First-principles data

r2SCAN-D4//ωB97X-D3(BJ) run on reaction of MoOF4 with Si2Cl6 to form MoO(SiCl3)F3 and SiCl3F in the gas phase (remark: not checked against measurements) finished: Δ‡H at 298 K (singlet PES, referenced to separated reactants) = 141.0 kJ mol⁻¹
r2SCAN-D4//ωB97X-D3(BJ) run on the gas-phase ligand exchange WH(CH3)5 + SiH4 → WH2(CH3)4 + SiH3CH3 (remark: not checked against measurements) finished: Δ‡H at 298 K (singlet PES, referenced to separated reactants) = 29.1 kJ mol⁻¹
ωB97M-V//ωB97X-D3(BJ) run on bimolecular oxidative-addition reaction between Ir(CH2CHCH2)(CO)3(g) and CH4(g) producing IrH(CH2CHCH2)(CH3)(CO)3(g) (remark: this method missed its lab check on activation energies) finished: Δ‡H at 298 K (singlet PES, referenced to separated reactants) = 158.6 kJ mol⁻¹
r2SCAN-D4//ωB97X-D3(BJ) run on protonolysis reaction Ga(CH3)3 + (CH3)2NNH2 → Ga(CH3N(CH3)NH)(CH3)2 + CH4 in the gas phase (remark: the same calculation in ωB97M-V missed its lab check on activation energies) finished: Δ‡H at 298 K (singlet PES, referenced to separated reactants) = 36.3 kJ mol⁻¹
PW6B95-D3(BJ)//ωB97X-D3(BJ) run on the gas-phase protolysis Hf(CH3O)4 + CH3SH → Hf(CH3O)3(CH3S) + CH3OH (remark: the same calculation in ωB97M-V missed its lab check on activation energies; the saddle lies below the separated products) finished: Δ‡H at 298 K (singlet PES, referenced to separated reactants) = 17.5 kJ mol⁻¹
PBE0-D3(BJ)//ωB97X-D3(BJ) run on gas-phase oxidative addition Ir(EtCp)(CO) + H2O → IrH(EtCp)(OH)(CO) (remark: the same calculation in ωB97M-V missed its lab check on activation energies; strong spin-orbit coupling is left out) finished: Δ‡H at 298 K (singlet PES, referenced to separated reactants) = -33.1 kJ mol⁻¹
PW6B95-D3(BJ)//ωB97X-D3(BJ) run on homogeneous gas-phase protolytic reaction between Sn(CH3)2I2 and HI producing Sn(CH3)I3 and CH4 (remark: the same calculation in ωB97M-V missed its lab check on activation energies) finished: Δ‡H at 298 K (singlet PES, referenced to separated reactants) = 105.0 kJ mol⁻¹
PBE0-D3(BJ)//ωB97X-D3(BJ) run on homogeneous gas-phase protolytic reaction between Hf(CH3O)3I and HI producing Hf(CH3O)2I2 and CH3OH (remark: the same calculation in ωB97M-V missed its lab check on activation energies) finished: Δ‡H at 298 K (singlet PES, referenced to separated reactants) = -8.5 kJ mol⁻¹
PW6B95-D3(BJ)//ωB97X-D3(BJ) run on gas-phase abstraction WH2Cp2 + O → WHCp2 + OH (remark: the same calculation in ωB97M-V missed its lab check on activation energies; the saddle lies below the separated products; strong spin-orbit coupling is left out) finished: enthalpy barrier at 298 K with respect to the free reactants on the triplet potential energy surface = -165.3 kJ mol⁻¹
ωB97M-V//ωB97X-D3(BJ) run on the gas-phase ligand exchange MoI4 + SiH(CH3)3 → MoHI3 + SiI(CH3)3 (remark: not checked against measurements) finished: enthalpy barrier at 298 K with respect to the free reactants on the triplet potential energy surface = 68.4 kJ mol⁻¹
PW6B95-D3(BJ)//ωB97X-D3(BJ) run on Ta(CH3)3Cl2 + CH3 → Ta(CH2)(CH3)2Cl2 + CH4 (abstraction, gas phase) (remark: the same calculation in ωB97M-V missed its lab check on activation energies) finished: enthalpy of the doublet transition state relative to the separated reactants at 298 K = 27.6 kJ mol⁻¹
PW6B95-D3(BJ)//ωB97X-D3(BJ) run on gas-phase formation of Al(CH3)Cl2 and Si(CH3)4 from Al(CH3)2Cl and SiCl(CH3)3 via ligand exchange (remark: not checked against measurements) finished: Δ‡H at 298 K (singlet PES, referenced to separated reactants) = 72.6 kJ mol⁻¹